[LDA] Mg2Y3Sc [P4/mmm], (101) surface, 10.4 Å film: DOS within ~0.2 eV of EF = 1.538 states/eV per atom
[r2SCAN] orthorhombic CsNa2F3 [Immm, no. 71], (010)-oriented surface, 9.1-Å-thick slab: ionization energy = 6.4 eV
[PBEsol] orthorhombic Sr2Rh5Zn5 [Pmmm, no. 47], neutral Sr vacancy (V_Sr) (next to 12 Rh and 6 Zn), 24-atom simulation cell: DOS within ~0.4 eV of EF = 0.752 states/eV per atom
[r2SCAN] Pb4AsI5 [C2/m]: enthalpy of formation = -0.7 eV per atom
[HSE06] tetragonal RhPt2Zn [I4/mmm, no. 139], (100)-oriented surface, 7.7-Å-thick slab: calculated VBM–CBM gap = 0.0 eV
[PBEsol] tetragonal AgAl3As2Te2 [P-4m2, no. 115], S dopant on a Te site (S_Te), 1 out of 8: substitution energy = -0.9 eV
[HSE06] monoclinic Y2Nb16C9 [C2/m, no. 12], close dopant pair (remark: doubtful: it includes the strain energy of another functional's geometry): E(pair) − E(isolated defects) = -0.217 eV
[PBEsol] trigonal GdAl2Si2 [P-3m1, no. 164]: magnetic moment = 1.4 μB per atom
[N12-SX] rock-salt RaO, (110)-oriented surface, 10.0-Å-thick slab: calculated Eg^dir = 1.899 eV
[HSE06] monoclinic Ag2GeTe3 [Cm, no. 8], neutral Ag on the Ge site (Ag_Ge), 30-atom supercell, elemental reference states (remark: doubtful: it includes the strain energy of another functional's geometry): formation enthalpy = 1.1 eV
[PBEsol] Pt4Pd5Zn4, (110) surface slab, film thickness ~14 Å, plane indexed on the ordered lattice, Ir replacing the outermost Pt atoms: DOS within ~0.2 eV of EF = 0.818 states/eV per atom, spin polarization near EF = -16.38 %, maximum local spin moment = 0.588 Bohr magnetons
[PBEsol] hexagonal Sc3CoIn [P63/mmc, no. 194]: c33 = 140.3 GPa, c44 = 40.27 GPa, Hill-averaged Poisson ratio = 0.279, aggregate compressional wave velocity VP = 4.891 km s⁻¹, transverse acoustic velocity vT in polycrystalline form = 2.708 km s⁻¹, Debye temperature from elastic constants = 329.1 K
[r2SCAN] monoclinic Bi2O2Se [C2/c, no. 15], (100)-oriented surface, 8.3-Å-thick slab: ionization energy = 4.7 eV; vs measured: Bi2O2Se (I4/mmm): ionisation energy 5.1 eV (n-type, valence band level)
[r2SCAN] cubic NaSr4Ta3O12 [Im-3m, no. 229] (remark: doubtful): hole effective mass (harmonic mean over directions) = 2.712 m0
[LDA] tetragonal Ag2CdI4 [I-42m, no. 121], neutral Ag vacancy (V_Ag), 35-atom supercell, elemental reference states (remark: doubtful: it includes the strain energy of another functional's geometry): formation enthalpy = 0.9 eV
[HSEsol] orthorhombic Ni2InSn [Pmm2, no. 25], neutral Sn vacancy (V_Sn) (site 3 of 3), 24-atom simulation cell: DOS within ~0.4 eV of EF = 0.411 states/eV per atom
[PBEsol] rhombohedral NbWPtAl3 [R3m, no. 160]: bulk modulus B = 195 GPa
[HSE06] orthorhombic HfCoAs [Pnma, no. 62], (010)-oriented surface, 9.4-Å-thick slab: calculated VBM–CBM gap = 0.0 eV
[r2SCAN+D3(BJ)] orthorhombic Mg2SiO4 [Fddd, no. 70], (010)-oriented surface, 9.3-Å-thick slab: surface formation energy = 1.2 J/m2
[r2SCAN] orthorhombic K3Ta2NbO9 [Cmmm, no. 65], neutral O vacancy (V_O) (site 2 of 4), 30-atom supercell, elemental reference states: formation enthalpy = 6.1 eV
[r2SCAN+SOC] orthorhombic YIrZn [Cmcm, no. 63], (100)-oriented surface, 8.3-Å-thick slab (remark: doubtful: it includes the strain energy of another functional's geometry): surface formation energy = 1.5 J/m2
[r2SCAN+rVV10] orthorhombic Zr2Zn3 [Fdd2, no. 43]: volume per atom = 17 Å^3/atom
[vdW-DF] tetragonal AgZn4 [I4/mmm, no. 139]: DOS within ~0.2 eV of EF = 0.247 states/eV per atom
[PBEsol] rhombohedral LiTi3O6 [R3, no. 146]: DOS within ~0.4 eV of EF = 0.448 states/eV per atom, spin polarization near EF = 26.87 %, maximum local spin moment = 0.286 Bohr magnetons
[r2SCAN] orthorhombic KAu3Sn3 [Pmmn, no. 59], (100)-oriented surface, 4.7-Å-thick slab: ionization energy = 3.5 eV
[v2-sregTM] hexagonal Sc2SnN [P63/mmc, no. 194], neutral Sn self-interstitial (Sn_i), 32-atom simulation cell: DOS within ~0.4 eV of EF = 0.388 states/eV per atom
[MS0] monoclinic CsMgInAs2 [C2/m, no. 12]: calculated Eg^dir = 1.045 eV
[PBEsol] monoclinic Sc4CN [P2/m, no. 10], neutral C vacancy (V_C), 24-atom simulation cell: DOS within ~0.4 eV of EF = 0.941 states/eV per atom
[PBEsol] LaRhP [P63/mmc]: bulk modulus B = 126 GPa
[HSE06] tetragonal ordered Ba0.5Sr0.25Ca0.25 [P4mm, no. 99], neutral Ba on the Ca site (Ba_Ca), 32-atom supercell, elemental reference states (remark: doubtful: it includes the strain energy of another functional's geometry): formation enthalpy = 0.2 eV
[r2SCAN] tetragonal Sr2RuRhSi2 [P-4m2, no. 115] (remark: doubtful: it relaxed to a cell whose proportions differ from the given one's by over 8%): c33 = 22.87 GPa, c44 = 19.30 GPa, Hill-averaged Poisson ratio = 0.168
[r2SCAN] tetragonal YRhNiB2C [I-4m2, no. 119], neutral Rh on the Ni site (Rh_Ni), 30-atom simulation cell: average outward displacement of the defect's nearest neighbors = 0.015 Å, maximum host-atom displacement = 0.078 Å